First-principles data

With HSE06, we obtain for a Zn-on-Ga substitution (Zn$_{\mathrm{Ga}}$) in intermetallic Ca$_{5}$Ga$_{2}$Al [Fmmm, orthorhombic] (substitution level 1/8) a density of states within about 0.4 eV of the Fermi level of 0.576 states/eV per atom. With r2SCAN+D3(BJ)-ATM, we obtain for a neutral Hf vacancy in HfIrRh2 [P4/mmm] (32-atom cell) a density of states within about 0.4 eV of the Fermi level of 0.870 states/eV per atom. Calculations on Zn substituting for Cu in MgPd2Cu [C2/m] (1 in 8) with WC yield a density of states within about 0.4 eV of the Fermi level of 0.242 states/eV per atom. Calculations on Re substituting for Ag in L12 Pt3Ag [Pm-3m] (1 in 8) with r2SCAN+SOC yield a density of states within about 0.4 eV of the Fermi level of 0.892 states/eV per atom. With LDA, we obtain for the titanium tantalum platinum sulfide TiTaPtS$_{6}$ [P1, triclinic] (remark: doubtful: the cells may differ in a second way, such as a distortion that only some of them made, so their differences needn't come from the stated change) a density of states within about 0.4 eV of the Fermi level of 0.430 states/eV per atom. With PBEsol, we obtain for a Ni-on-Mn substitution (Ni$_{\mathrm{Mn}}$) in L21 MnCo$_{2}$Al (substitution level 1/8) a density of states within about 0.4 eV of the Fermi level of 0.688 states/eV per atom, a spin polarisation near the Fermi level of 50.19 %, a net spin moment of the cell of 31.02 μB and a largest spin moment on one atom of 2.635 μB. With GAM, we obtain for Hf$_{2}$MnFeIr$_{2}$Al$_{2}$ [P$\bar{4}$m2, tetragonal] (remark: doubtful) a density of states within about 0.4 eV of the Fermi level of 0.738 states/eV per atom, a spin polarisation near the Fermi level of 7.74 % and a largest spin moment on one atom of 3.190 μB. Calculations on Ru$_{8}$GeSi$_{7}$ [P4/mmm, tetragonal] with rev-vdW-DF2 yield a density of states within about 0.4 eV of the Fermi level of 0.186 states/eV per atom. With BEEF-vdW, we obtain for Zr6TeSe5 [P-62m] a density of states within about 0.4 eV of the Fermi level of 0.430 states/eV per atom and an energy of mixing from ZrTe and ZrSe in the P63/mmc structure of 21.04 meV/atom. Calculations on a S-on-Se substitution (S$_{\mathrm{Se}}$) in Sb$_{3}$Se$_{2}$ [R$\bar{3}$m, rhombohedral] (substitution level 1/14) with HSE06+D3(BJ) yield a density of states within about 0.4 eV of the Fermi level of 0.425 states/eV per atom. Calculations on the neutral Cu self-interstitial (Cu$_{\mathrm{i}}$) in copper manganese selenide Cu$_{4}$MnSe$_{4}$ [I$\bar{4}$2m, tetragonal] (supercell of 36 atoms) with r2SCAN+rVV10 yield a density of states within about 0.4 eV of the Fermi level of 0.450 states/eV per atom, a spin polarisation near the Fermi level of 43.92 %, a net spin moment of the cell of 13.69 μB and a largest spin moment on one atom of 3.913 μB. With r²SCAN, we obtain for CrMnPd6 [P4/mmm] a density of states within about 0.4 eV of the Fermi level of 1.076 states/eV per atom, a spin polarisation near the Fermi level of 22.10 % and a largest spin moment on one atom of 4.311 μB. Calculations on intermetallic In$_{8}$GaSn$_{6}$ [R$\bar{3}$, rhombohedral] with HSEsol yield a density of states within about 0.4 eV of the Fermi level of 0.395 states/eV per atom. Calculations on a neutral vacant Sr site (Va$_{\mathrm{Sr}}$) (3-fold site) in intermetallic Sr$_{8}$PtBi$_{5}$ [I$\bar{4}$, tetragonal] (supercell of 28 atoms) with r²SCAN yield a density of states within about 0.4 eV of the Fermi level of 0.247 states/eV per atom. Calculations on In$_{3}$NAsSb [Cm, monoclinic] with PBEsol yield a density of states within about 0.4 eV of the Fermi level of 0.196 states/eV per atom. With r²SCAN, we obtain for the hafnium titanium gallium silicide HfTi$_{3}$Ga$_{2}$Si$_{4}$ [Cm, monoclinic] a density of states within about 0.4 eV of the Fermi level of 0.483 states/eV per atom and an energy of mixing from Hf2GaSi2 and Ti2GaSi2 in the Immm structure of 10.07 meV/atom. With PBEsol, we obtain for the strontium scandium zirconium oxide Sr$_{2}$ScZrO$_{6}$ [P2$_{1}$/c, monoclinic] a density of states within about 0.4 eV of the Fermi level of 0.887 states/eV per atom, a shear modulus (Hill average) of 66.58 GPa, a Young's modulus (Hill average) of 172.1 GPa, a Poisson's ratio (Hill average) of 0.293, a longitudinal speed of sound in a polycrystal of 6.745 km/s and a transverse speed of sound in a polycrystal of 3.651 km/s. Calculations on a neutral B interstitial (B$_{\mathrm{i}}$) in Ti$_{6}$NO [P$\bar{3}$1c, trigonal] (supercell of 64 atoms) with PBEsol yield a density of states within about 0.4 eV of the Fermi level of 0.734 states/eV per atom. With rMS-RPBEl, we obtain for a neutral Sc-on-In antisite in ScPd5In2 [I4/mmm] (32-atom cell) a density of states within about 0.4 eV of the Fermi level of 0.321 states/eV per atom. With r2SCAN+SOC, we obtain for a Cu-on-Au substitution (Cu$_{\mathrm{Au}}$) in intermetallic BaAu$_{2}$Sn [R$\bar{3}$m, rhombohedral] (substitution level 1/16) a density of states within about 0.4 eV of the Fermi level of 0.423 states/eV per atom. Calculations on a neutral Rh-on-Ge antisite (9-fold site) in ZrRh6Ge4 [P-6m2] (33-atom cell) with HSE06 yield a density of states within about 0.4 eV of the Fermi level of 0.399 states/eV per atom. With r²SCAN, we obtain for a Si-on-C substitution (Si$_{\mathrm{C}}$) in strontium iridium gold carbide Sr$_{2}$IrAuC [P4/mmm, tetragonal] (substitution level 1/6) a density of states within about 0.4 eV of the Fermi level of 0.341 states/eV per atom. With HSE06, we obtain for Sr$_{7}$CaSb$_{2}$As$_{2}$ [Imma, orthorhombic] (dopants far apart) a density of states within about 0.4 eV of the Fermi level of 0.409 states/eV per atom. Calculations on intermetallic Cr$_{2}$Rh$_{5}$ [C2/c, monoclinic] with PBEsol yield a density of states within about 0.4 eV of the Fermi level of 1.095 states/eV per atom, a shear modulus (Hill average) of 141.1 GPa, a Young's modulus (Hill average) of 364.4 GPa, a Poisson's ratio (Hill average) of 0.291, a longitudinal speed of sound in a polycrystal of 6.481 km/s and a transverse speed of sound in a polycrystal of 3.519 km/s.